Simulation summary

At the r²SCAN+rVV10 level, Nb6C7 (P-3m1) shows a crystallographic density Dx of 7.27 g/cm^3, a ΔE vs. competing phases of 165 meV atom⁻¹, a cohesive energy (E_coh) of 7.73 eV per atom and a DOS at the Fermi level of 0.38 per eV per atom.
At the DFT-r2SCAN level, AuSbTe (C2/m) shows a crystallographic density Dx of 9.34 g/cm^3, a ΔE vs. competing phases of 35 meV atom⁻¹, a cohesive energy (E_coh) of 2.85 eV per atom and a DOS at the Fermi level of 0.28 per eV per atom.
According to r²SCAN+D4, ZrTe4Se (Cmcm) has a crystallographic density Dx of 5.71 g/cm^3 and a ΔE vs. competing phases of 42 meV atom⁻¹.
At the DFT-r2SCAN level, Th3TlN (Pm-3m) shows a crystallographic density Dx of 12.09 g/cm^3, a ΔE vs. competing phases of 38 meV atom⁻¹, a cohesive energy (E_coh) of 5.69 eV per atom and a DOS at the Fermi level of 0.86 per eV per atom.
At the DFT-r2SCAN level, Ca2N (I41/amd) shows a crystallographic density Dx of 2.33 g/cm^3, a cohesive energy (E_coh) of 3.79 eV per atom and a DOS at the Fermi level of 0.26 per eV per atom.
According to DFT-r2SCAN, BaIrTlH6 (F-43m) has a crystallographic density Dx of 6.85 g/cm^3, a ΔE vs. competing phases of 24 meV atom⁻¹ and a cohesive energy (E_coh) of 3.24 eV per atom.
According to DFT-r2SCAN, wurtzite GaP (P63mc) has a crystallographic density Dx of 4.13 g/cm^3, a ΔE vs. competing phases of 10 meV atom⁻¹ and a cohesive energy (E_coh) of 3.63 eV per atom. Measurements on GaP (sphalerite, F-43m) find a cohesive energy of 3.677 eV per atom (atomization enthalpy at 298 K, emf). Measurements on GaP (zincblende, F-43m) find a density of 4.15 g/cm³.
At the DFT-r2SCAN level, Th3Mg2Si3 (P63/mcm) shows a crystallographic density Dx of 7.07 g/cm^3, a cohesive energy (E_coh) of 4.81 eV per atom and a DOS at the Fermi level of 0.636 per eV per atom.
At the DFT-PBE level, LiScCuZn (F-43m) shows a crystallographic density Dx of 4.64 g/cm^3, a ΔE vs. competing phases of 87 meV atom⁻¹, a cohesive energy (E_coh) of 2.76 eV per atom and a DOS at the Fermi level of 0.78 per eV per atom.
At the DFT-r2SCAN level, ThRhPdH (P-6m2) shows a crystallographic density Dx of 11.32 g/cm^3, a cohesive energy (E_coh) of 5.06 eV per atom and a DOS at the Fermi level of 0.735 per eV per atom.
According to r²SCAN+rVV10, BaPdTi2O6 (Cmmm) has a crystallographic density Dx of 4.43 g/cm^3 and a cohesive energy (E_coh) of 6.03 eV per atom.
According to DFT-r2SCAN, RbNbPdAs2 (I-4m2) has a crystallographic density Dx of 5.74 g/cm^3, a ΔE vs. competing phases of -20 meV atom⁻¹, a cohesive energy (E_coh) of 4.08 eV per atom and a DOS at the Fermi level of 0.31 per eV per atom.